Calculated properties

According to HSE06, bromine replacing sulfur (Br_S) (site 3 of 3) in monoclinic Ag4Rb2S3 (C2/m) (1 out of 12) (remark: doubtful: it includes the strain energy of another functional's geometry) has a substitution energy of 0.2 eV.
At the rVV10 level, indium replacing zinc (In_Zn) in tetragonal Zn2La2AsSbO2 (P4mm) (1 out of 8) (remark: doubtful: it includes the strain energy of another functional's geometry) shows a substitution energy of 1.0 eV.
At the r2SCAN level, Se substituting for As (site 2 of 2) in Ga7PAs2Sb4 (Cm) (1 in 6) (remark: doubtful) shows a substitution energy of 0.1 eV.
At the r2SCAN level, tungsten replacing molybdenum (W_Mo) (4-fold site) in rhombohedral CoRuMoSi3 (R3m) (1 out of 6) shows a substitution energy of 0.3 eV.
According to PBEsol, Bi substituting for Ge (site 1 of 5) in Sn3Si5C3Ge5 (Pm) (1 in 10) has a substitution energy of 1.8 eV.
At the r2SCAN+D3(BJ)-ATM level, germanium replacing phosphorus (Ge_P) in trigonal Al6N5P (P31m) (1 out of 6) shows a substitution energy of 3.9 eV.
According to HSE06, Au substituting for Pt (site 1 of 4) in RuPt9Pd2 (P4/mmm) (1 in 18) (remark: doubtful: it includes the strain energy of another functional's geometry) has a substitution energy of 0.7 eV.
According to PET-MAD-S 1.6 (machine-learned potential), Sr substituting for Rb (site 1 of 3) in Rb3KAu2Sb2 (Pm) (1 in 12) has a substitution energy of -0.4 eV.